Calculated properties

Calculations on PuGa3 (No. 221) with PET-OMat-S (machine-learned potential) yield a formation energy of -0.42 eV/atom.
Calculations on Sr2Cu2BiSb (P-4m2) with BEEF-vdW yield a formation energy of -0.51 eV/atom.
Calculations on C12H12F4CuN2 (No. 2) with rVV10 yield a formation energy of -0.44 eV/atom.
Calculations on WIr2 (C2/m) with DFT (PBEsol) yield a formation energy of -0.24 eV/atom.
Calculations on BaSr2CaMg4Co4Ge8 (No. 139) with HSE06 hybrid DFT yield a formation energy of -0.09 eV/atom.
Calculations on Re4Fe2CoNi3 (No. 99) with MACE-MPA-0 (machine-learned potential) yield a formation energy of 0.20 eV/atom.
Calculations on Sc2SnO (No. 194) with HSE06 hybrid DFT (remark: doubtful: it includes the strain energy of another functional's geometry) yield a formation energy of -1.76 eV/atom.
With r2SCAN meta-GGA, we obtain for PdAg2O (No. 63) a formation energy of -0.18 eV/atom.
With r2SCAN meta-GGA, we obtain for Np2Pt2In (P4/mbm) (remark: not the ground state; doubtful: it includes the strain energy of another functional's geometry) a formation energy of -0.91 eV/atom.
With RPA@PBEsol, we obtain for TaVSi3C5 (No. 156) (remark: doubtful: it includes the strain energy of another functional's geometry) a formation energy of -0.06 eV/atom.
With r²SCAN+rVV10, we obtain for CdGe3Zn2O6 (Cmm2) a formation energy of -1.11 eV/atom.
Calculations on ordered BaZn3.5Cd0.5 (No. 115) with r2SCAN meta-GGA yield a formation energy of -0.20 eV/atom.
With r2SCAN meta-GGA, we obtain for MgGaB4 (No. 71) a formation energy of 0.07 eV/atom.
With SevenNet-l3i5+D3(BJ) (machine-learned potential), we obtain for NaSrHfNbO6 (No. 216) a formation energy of -2.95 eV/atom.
Calculations on Co3Ga (No. 63) with DFT (PBEsol) yield a formation energy of -0.11 eV/atom.
With DFT (PBEsol), we obtain for Hf2ZrSiO8 (No. 111) a formation energy of -3.43 eV/atom.
Calculations on YCo2NiGa4 (No. 166) with DFT-LDA (remark: doubtful: it includes the strain energy of another functional's geometry) yield a formation energy of -0.43 eV/atom.
Calculations on Ta2Ag (No. 69) with r²SCAN+rVV10 yield a formation energy of 0.15 eV/atom.
Calculations on GeTe2 (No. 140) with WC (remark: doubtful: it includes the strain energy of another functional's geometry) yield a formation energy of 0.07 eV/atom.
Calculations on Ni2Cu2Sn3 (No. 38) with r2SCAN meta-GGA yield a formation energy of 0.11 eV/atom.
Calculations on CHN (I4mm) with PET-MAD-S 1.6+D3(BJ) (machine-learned potential) yield a formation energy of 0.31 eV/atom.
With optB88-vdW, we obtain for Cs2AlH5 (No. 123) (remark: doubtful: it includes the strain energy of another functional's geometry) a formation energy of -0.35 eV/atom.
Calculations on Zr2SeS (Ama2) with PET-OMat-S (machine-learned potential) yield a formation energy of -1.34 eV/atom.
In experiments on GeO2 (phase not stated), the formation enthalpy is -131.7 kcal/mol, or -1.904 eV/atom (298 K). With SevenNet-0 (machine-learned potential), we obtain for GeO2 (C2/m) a formation energy of -1.63 eV/atom.